Computed values

When the molybdenum platinum nickel silicide Mo2Pt4NiSi5 (space group Pm, no. 6) is calculated with PBEsol, the energy of formation is -0.53 eV per atom.